Simulation summary

| Compound | Symmetry | System | Method | Result |
|---|---|---|---|---|
| Mg2CdHgSe4 | P3m1 | - | MACE-MPA-0 (machine-learned potential) | energy of formation -0.84 eV per atom |
| (11-20) Zr2In surface | P6_3/mmc | 10.0 Å film | r2SCAN+rVV10+SOC | work function 4.22 eV |
| Pb2ZrTiO6 | Cm | N on the O site (next to 2 Zr), 1 in 18 | r2SCAN meta-GGA | substitution energy 5.23 eV |
| (11-20) double perovskite La2FeCoO6 surface | R-3 | 5.4 Å film | HSE06 hybrid DFT | largest spin moment on one atom 3.913 μB |
| D019 MoIr3 | - | Si on the Ir site, 1 in 18 | HSE06 hybrid DFT | substitution energy 0.47 eV |
| LaPt2Ge | Pnma | (110) surface, 7.7 Å film | r2SCAN meta-GGA | calculated band gap 0.00 eV |
| Pd3In7 | Im-3m | Ta on the In site (7-fold site), 1 in 28 | DFT-LDA | density of states within about 0.4 eV of the Fermi level 0.309 states/eV per atom |
| PtSeTe | C2/m | - | revTPSS | density of states within about 0.4 eV of the Fermi level 0.347 states/eV per atom |